First-principles data

CsYO2 in P6_3/mmc, #194 by r2SCAN0, of the electrons alone, at long wavelengths → birefringence 0.045, refractive index 1.873
UWO6 in P21/c by r2SCAN+U, of the electrons alone, at long wavelengths → birefringence 0.193, refractive index 1.970
anatase hafnium oxide in I4_1/amd, #141 by PBE0, of the electrons alone, at long wavelengths → birefringence 0.006, refractive index 1.899 [measured: HfO2 (phase not stated): refractive index = 1.95 (infrared)]
lead metasilicate in Pm-3m, #221 by r2SCANh, of the electrons alone, at long wavelengths → birefringence 0.000, refractive index 2.286 [measured: PbSiO3 (alamosite, P2/c): size of the birefringence = 0.021 (single crystal, at 589 nm); PbSiO3 (monoclinic): refractive index = 1.961 (at 589 nm, anisotropic crystal)]
Cu2TiO3 in Pmmn, #59 by r2SCAN+U, of the electrons alone, at long wavelengths → birefringence 0.106, refractive index 2.801
potassium lutetium double molybdate in Pbcn, #60 by r2SCAN, of the electrons alone, at long wavelengths → birefringence 0.123, refractive index 1.831
Li6Mg3CrGe2O12 in P1 by HSE06, on the structure from r2SCAN+U, of the electrons alone, at long wavelengths → birefringence 0.018, refractive index 1.688
Cu6Cr3RhMo4O24 in C2/c by HSE06, on the structure from r2SCAN, of the electrons alone, at long wavelengths → birefringence 0.025, refractive index 2.775
tetragonal zinc orthotitanate by B3LYP, of the electrons alone, at long wavelengths → birefringence 0.012, refractive index 2.102 [measured: Zn2TiO4 (Fd-3m): refractive index = 2.17 (at 589 nm)]
trisodium phosphate in I-42m, #121 by r2SCAN, of the electrons alone, at long wavelengths → birefringence 0.009, refractive index 1.478 [measured: Na3PO4 (P-421c): refractive index = 1.499 (at 589 nm, middle principal value)]
hafnium pyrovanadate in Pa-3, #205 by r2SCAN+U, of the electrons alone, at long wavelengths → birefringence 0.000, refractive index 1.942
Mg3Cd4SnTe8 in R3m by r2SCAN, of the electrons alone, at long wavelengths → birefringence 0.157, refractive index 2.698